HSE06 (relaxed in HSE06) run on molecular N₂ trapped interstitially in an amorphous In/Ga/Zn oxide, In:Ga:Zn = 1:2:1 (remark: a learned potential made the glass; not checked against measurements; a lower hop is often missed; one hop doesn't show how mobile it is) finished: σ of the lowest single-hop migration energy Em of N₂ over void-adjacent sites (q = 0) = 0.90 eV